DFT results

VMo₂N₃ in P6̄m2, +2.4% (112̄0) biaxial strain; LDA; D(E) averaged from about 0.4 eV below to about 0.4 eV above E_F 0.507 states/eV per atom
PdSi in Pnma, on the lattice of NiSi; PBE; D(E) averaged from about 0.4 eV below to about 0.4 eV above E_F 0.213 states/eV per atom
Fe2TiO4 in Fd-3m; WC; D(E) averaged from about 0.4 eV below to about 0.4 eV above E_F 0.469 states/eV per atom; spin polarisation near the Fermi level -99.88 %; maximum local spin moment 3.533 Bohr magnetons; vs experiment: Fe2TiO4 (phase not stated): ordered moment 4.2 μB (for Fe, 4.2 K)
Al4B2N3Sb3 in P3m1; rev-vdW-DF2; D(E) averaged from about 0.4 eV below to about 0.4 eV above E_F 0.231 states/eV per atom